According to DFT (PBEsol), a magnesium-for-indium substitution in InSnSb (space group P3m1) (1 in 9) has a density of states within about 0.4 eV of the Fermi energy of 0.457 states/eV per atom.
According to DFT (PBEsol), a neutral Hf vacancy in HfZrV4 (space group F-43m) (24-atom cell) has a density of states within about 0.4 eV of the Fermi energy of 1.430 states/eV per atom.
At the DFT-LDA level, a nickel-for-silicon substitution in Sc₃Si₂ (space group P4/mbm) (1 in 12) shows a density of states within about 0.4 eV of the Fermi energy of 0.925 states/eV per atom.
At the DFT-LDA level, ordered Sr₀.₅Ca₀.₅Ag (space group Pmma) shows a density of states within about 0.4 eV of the Fermi energy of 0.555 states/eV per atom.
According to HSE06 hybrid DFT, a neutral vacant lanthanum site in LaIr₂Zn₂B (space group P4/mmm) (24-atom cell) has a density of states within about 0.4 eV of the Fermi energy of 0.310 states/eV per atom.
At the HSE06 hybrid DFT level, a carbon-for-boron substitution in Y₂Ir₄RhB₄ (space group Fmmm) (8.33% C) (remark: doubtful: the average over energy may be far from the value at the Fermi level itself, and can even change the other way) shows a density of states within about 0.4 eV of the Fermi energy of 0.232 states/eV per atom.
According to r²SCAN+SOC, Mg3Y3PdGa2 (space group P31m) has a density of states within about 0.4 eV of the Fermi energy of 0.670 states/eV per atom.
According to DFT (PBEsol), Ag substituting for Ni in VNi (space group P4/nmm) (1 in 16) has a density of states within about 0.4 eV of the Fermi energy of 0.985 states/eV per atom.
According to HSE06 hybrid DFT, rocksalt indium monophosphide has a density of states within about 0.4 eV of the Fermi energy of 0.395 states/eV per atom.
According to r2SCAN meta-GGA, a neutral carbon interstitial in MgSc₂Ge₂ (space group P4/mbm) (30-atom cell) has a density of states within about 0.4 eV of the Fermi energy of 0.332 states/eV per atom.
At the DFT (PBEsol) level, ordered Sn₀.₅Ge₀.₅ (space group Cm) shows a density of states within about 0.4 eV of the Fermi energy of 0.164 states/eV per atom.
According to HSE03, an antimony-for-selenium substitution (next to 2 Hf and 1 V) in a sheet of HfVS₂Se₂ (1 in 12) (remark: doubtful: the cell isn't fully relaxed) has a density of states within about 0.4 eV of the Fermi energy of 0.033 states/eV per atom, a spin polarisation of the electronic states near the Fermi level of 80.90 %, a total spin magnetic moment of the cell of 9 μ_B and a highest spin moment of any atom of 1.825 μ_B.